Calculated properties

PBEsol+D3(BJ) predicts that Cd2Sn2As2BiSb (C2) (remark: doubtful: it includes the strain energy of another functional's geometry) has an energy of mixing ΔE<sub>mix</sub> (reference states: CdSnAsSb and CdSnAsBi, both in space group I212121) of 0.464 meV/atom.